{"compound": "bare W(110)", "system": "H2 adsorbed on a full inhibitor layer of diethyl sulfide (bound by Et2S → C2H5S* + C2H5*; 2.7 per nm²), 1.48 nm² cell", "method": "transition-state theory on rev-vdW-DF2//r²SCAN+rVV10", "remark": "r2SCAN+rVV10 missed its lab check on layers' densities and losses; the reference surface relaxed to a lower form", "decadic logarithm of the molecular desorption rate constant in s⁻¹ at 150 °C": 11.3, "decadic logarithm of the molecular desorption rate constant in s⁻¹ at 250 °C": 11.2, "decadic logarithm of the molecular desorption rate constant in s⁻¹ at 350 °C": 11.1, "decadic logarithm of the molecular desorption rate constant in s⁻¹ at 450 °C": 11.1}
{"compound": "clean (100)-oriented TiN surface", "system": "reaction MoCl5 → MoCl5* (between the inhibitors) at a full inhibitor layer of 1,2-ethanedithiol (bound by ethanedithiol → C2H5S2* + ½ H2; 3.4 per nm²), 10 Pa gas pressure, 1.78 nm² cell", "method": "transition-state theory on optB88-vdW//r²SCAN+rVV10", "remark": "not checked against measurements; from a constrained structure, not a true saddle; its electronic state is in doubt; the adsorbed precursor is ionized, so this holds only at about one per cell; the inhibitors move aside, over an unknown barrier; the reference layer relaxed to a lower form; the top may be a constrained point on the way into the layer; with estimated vibrations", "log k (base 10, k in s⁻¹) for the surface reaction from the adsorbed state at 400 °C": 8.1}
{"compound": "bare Ru(0001)", "system": "reaction HfCp2Me2 → C12H15Hf* + H* (by C-H scission; HfCp2Me2 = bis(cyclopentadienyl)dimethylhafnium) at a full inhibitor layer of bis(dimethylamino)dimethylsilane (bound by SiMe2(NMe2)2 → SiC6H17N2* + ½ H2; 1.9 per nm²), 1.57 nm² cell", "method": "rev-vdW-DF2//r²SCAN+rVV10", "remark": "not checked against measurements; the inhibitors move aside, over an unknown barrier", "reaction energy from the separated reactants to the adsorbed products [eV]": 0.32}
{"compound": "amorphous HfO2 with 6.7 OH/nm²", "system": "reaction O-H* + HfCp(OMe)3 → O-Hf(C5H5)(OMe)2* + MeOH (HfCp(OMe)3 = (cyclopentadienyl)trimethoxohafnium) at a full inhibitor layer of butanethiol (bound by BuSH + OH* → C4H9S* + H2O; 3.3 per nm²), less one molecule per cell,, 10 Pa gas pressure, 1.19 nm² cell", "method": "transition-state theory on ωB97M-V//r²SCAN+rVV10", "remark": "not checked against measurements; one patch of a glass that a learned potential made; with estimated vibrations", "Arrhenius activation energy of the surface reaction starting from the adsorbed state at 250 °C [eV]": 0.74, "log k (base 10, k in s⁻¹) for the surface reaction from the adsorbed state at 250 °C": 6.0, "log10 of the rate constant of the reverse reaction in s⁻¹ at 250 °C": 12.2, "Ea for desorption of the gaseous product (Arrhenius, 250 °C) [eV]": 0.49, "base-10 logarithm of the product desorption rate constant in s⁻¹ at 250 °C": 12.3, "log10 of the reaction probability per surface collision at 250 °C": -0.1}
{"compound": "methylated amorphous SiO2 (a model of SiOCH), with 2.8 Si-CH3 and 1.4 OH per nm², carrying the product of O-H* + CoCp(CO)2 → O-Co(CO)2* + CpH", "system": "reaction Co(CO)2* + H2 → CoH(CO)2* + H* (with that H on an atom that held the fragment), cell footprint 1.45 nm²", "method": "HSE06-D3(BJ)//r²SCAN+rVV10", "remark": "not checked against measurements; one patch of a glass that a learned potential made; the slab may have a lower form", "activation barrier relative to the adsorbed state [eV]": 0.45}
{"compound": "a-Si3N4 with 4.3 NH2/nm² and 4.3 NH/nm²", "system": "tetrakis(dimethylamido)hafnium adsorbed on a full inhibitor layer of 1,2-ethanedithiol (bound by ethanedithiol + NH2* → C2H5S2* + NH3; 3.4 per nm²), 10 Pa gas pressure, 1.16 nm² cell", "method": "transition-state theory on optB88-vdW//r²SCAN+rVV10", "remark": "not checked against measurements; one patch of a glass that a learned potential made; the reference layer relaxed to a lower form; the slab has a lower form; with estimated vibrations", "log₁₀ of the equilibrium fractional surface coverage of the undissociated molecule at 250 °C, reactions excluded": -6.4}
{"compound": "amorphous Al2O3 with 7.2 OH/nm²", "system": "reaction [C6H6N]* + GaCl3 → Cl* + [C6H6N]GaCl2 at a full inhibitor layer of aniline (bound by aniline + OH* → C6H6N* + H2O; 4.5 per nm²), cell footprint 1.11 nm²", "method": "HSE06-D3(BJ)//r²SCAN+rVV10", "remark": "not checked against measurements; one patch of a glass that a learned potential made; the slab has a lower form", "overall energy change of reaction from isolated reactants to isolated products [eV]": 0.27}
{"compound": "clean Cu(111) surface", "system": "reaction [C2H3O2]* + CoCp(CO)2 → [C2H3O2]Co(C5H5)(CO)* + CO (CoCp(CO)2 = dicarbonyl(cyclopentadienyl)cobalt) at a full inhibitor layer of acetic acid (bound by AcOH → C2H3O2* + ½ H2; 6.7 per nm²), less one molecule per cell,, 10 Pa gas pressure, 1.48 nm² cell", "method": "transition-state theory on rev-vdW-DF2//r²SCAN+rVV10", "remark": "not checked against measurements; its electronic state is in doubt; with estimated vibrations", "Arrhenius activation energy of the surface reaction starting from the adsorbed state at 250 °C [eV]": 1.88, "log k (base 10, k in s⁻¹) for the surface reaction from the adsorbed state at 250 °C": -5.5, "log10 of the rate constant of the reverse reaction in s⁻¹ at 250 °C": 10.6, "log10 of the reaction probability per surface collision at 250 °C": -18.5}
{"compound": "bare Mo(110)", "system": "Si(NCO)4 adsorbed on a full inhibitor layer of butanethiol (bound by BuSH → C4H9S* + ½ H2; 5.9 per nm²), 1.54 nm² cell, gas at 10 Pa", "method": "transition-state theory on r²SCAN+rVV10", "remark": "not checked against measurements; with estimated vibrations", "log₁₀ of the equilibrium fractional surface coverage of the undissociated molecule at 250 °C, reactions excluded": -9.7}
{"compound": "Si0.5Ge0.5(100)-(2×1), with one H on each dimer atom", "system": "reaction Ge-H* + SiCl4 → Ge-SiCl3* + HCl, 1.22 nm² cell", "method": "rev-vdW-DF2//r²SCAN+rVV10", "remark": "r2SCAN+rVV10 missed its lab check on barriers; one random arrangement of the alloy; other bonds change too", "activation barrier relative to the adsorbed state [eV]": 1.67, "ΔE‡ relative to the separated reactants [eV]": 1.37}